Calculated properties

compound & space group & case & method & remark & result & expt. \\
\hline
TiPt₂Se₅Te & Cm, monoclinic & 3 GPa & LDA & - & average DOS within approximately ±0.2 eV of the Fermi level 0.207 states/eV per atom & - \\
NaLiSe & P4₂/mmc, tetragonal & - & HSE06+BSE & - & n_BSE(589 nm) 2.418 & - \\
sodium yttrium oxide & P6₃/mmc, hexagonal & uniaxial strain ∥ [112̄0]: -1% & PET-OMat-S (machine-learned potential) & - & total energy per atom referenced to zero strain 0.875 meV/atom; uniaxial stress (tension positive) -1.945 GPa & - \\
RbScSe₂ & P3̄m1, trigonal & - & DD-RSH-CAM & - & calculated E_gap 2.90 eV & - \\
Al2PAs & P3m1 & - & DD-r2SCANH & - & calculated E_gap 2.62 eV & - \\
NiAgGaAl & F4̄3m, cubic & lattice fixed to that of NiCuGaAl & PBEsol & - & net magnetic moment μ 0.00 μ_B/atom & - \\
CuIr₂ & P3̄m1, trigonal & - & PBEsol+SOC & - & average DOS within approximately ±0.2 eV of the Fermi level 0.758 states/eV per atom & - \\
CaLaAuGa & F4̄3m, cubic & - & PBEsol & - & mean atomic volume 24.6 Å^3/atom & - \\
HfSnPtSe6 & P312 & - & vdW-DF-cx & - & calculated E_gap 0.64 eV & - \\
SrMgRh2Ge2 & P-3m1 & - & r2SCAN+SOC & - & average DOS within approximately ±0.2 eV of the Fermi level 0.524 states/eV per atom & - \\
MgZn₃Y₂Si₄ & Fmmm, orthorhombic & - & PET-MAD-S 1.6 (machine-learned potential) & - & compression modulus 77 GPa & - \\
Ta₂WTi & Fm3̄m, cubic & - & LDA & - & mean atomic volume 16.3 Å^3/atom & - \\
Zr₂N₂Te & P6₃/mmc, hexagonal & +2% biaxial strain parallel to (0001) & PBEsol & - & mean atomic volume 16.7 Å^3/atom & - \\
Ta₂AuZn & P4/mmm, tetragonal & - & PET-OMat-S (machine-learned potential) & without LO-TO splitting & highest Γ-point phonon frequency 216 cm⁻¹ & - \\
zinc-blende ZnS & - & uniaxial strain ∥ [001]: +2% & r2SCAN+D4 & - & εs 8.5 & unstrained ZnS (sphalerite, F-43m): static permittivity = 8.3 (at 10^12 Hz) \\
BaMgPd₂ & R3̄m, rhombohedral & - & MACE-MPA-0 (machine-learned potential) & - & formation enthalpy -0.59 eV/atom & - \\